Computed values

## C3H12Ag2Br2N6S3 (P2/c)
r2SCAN+rVV10 results
mean Bader atomic volume of silver: 20.7 Å3
mean Bader atomic volume of carbon: 6.6 Å3
mean Bader atomic volume of nitrogen: 15.7 Å3
mean Bader atomic volume of hydrogen: 3.2 Å3
mean Bader atomic volume of sulfur: 25.6 Å3
mean Bader atomic volume of bromine: 38.6 Å3

## Sr6InCr(BO3)6 (R-3)
r2SCAN+U results
mean Bader atomic volume of strontium: 16.2 Å3
mean Bader atomic volume of indium: 11.5 Å3
mean Bader atomic volume of chromium: 7.7 Å3
mean Bader atomic volume of boron: 1.5 Å3
mean Bader atomic volume of oxygen: 14.4 Å3

## DyNiGe2 (dysprosium nickel germanide) (Immm)
r²SCAN results
mean Bader atomic volume of dysprosium: 16.2 Å3
mean Bader atomic volume of nickel: 14.4 Å3
mean Bader atomic volume of germanium: 19.4 Å3

## SrMg3SnN4 (strontium magnesium tin nitride) (I4_1/a)
r²SCAN results
mean Bader atomic volume of strontium: 17.4 Å3
mean Bader atomic volume of magnesium: 5.3 Å3
mean Bader atomic volume of tin: 14.7 Å3
mean Bader atomic volume of nitrogen: 19.6 Å3

## perovskite CsCaH3 (Pm-3m)
r²SCAN results
mean Bader atomic volume of cesium: 36.5 Å3
mean Bader atomic volume of calcium: 14.7 Å3
mean Bader atomic volume of hydrogen: 15.5 Å3

## C8H10MnN12 (P-1)
r2SCAN+rVV10 results
mean Bader atomic volume of manganese: 10.3 Å3
mean Bader atomic volume of carbon: 8.5 Å3
mean Bader atomic volume of nitrogen: 14.4 Å3
mean Bader atomic volume of hydrogen: 5.0 Å3

## Zr6CoSi2 (P-62m)
r²SCAN results
mean Bader atomic volume of zirconium: 17.0 Å3
mean Bader atomic volume of cobalt: 21.0 Å3
mean Bader atomic volume of silicon: 24.9 Å3

## ZrPd5Pt6 intermetallic (Immm)
r²SCAN results
mean Bader atomic volume of zirconium: 11.3 Å3
mean Bader atomic volume of palladium: 14.5 Å3
mean Bader atomic volume of platinum: 17.0 Å3

## Fe6RhPd12 (R-3)
r²SCAN results
mean Bader atomic volume of iron: 11.1 Å3
mean Bader atomic volume of rhodium: 15.0 Å3
mean Bader atomic volume of palladium: 15.7 Å3

## Y2Co3IrP4 (yttrium cobalt iridium phosphide) (P-4m2)
r²SCAN results
mean Bader atomic volume of yttrium: 13.5 Å3
mean Bader atomic volume of cobalt: 11.5 Å3
mean Bader atomic volume of iridium: 18.7 Å3
mean Bader atomic volume of phosphorus: 15.4 Å3

## Pb5AuCl12 (lead gold chloride) (C2/m)
r2SCAN+rVV10 results
mean Bader atomic volume of lead: 25.1 Å3
mean Bader atomic volume of gold: 21.4 Å3
mean Bader atomic volume of chlorine: 31.3 Å3

## Ir3Zn22 intermetallic (C2/m)
r²SCAN results
mean Bader atomic volume of iridium: 19.9 Å3
mean Bader atomic volume of zinc: 13.7 Å3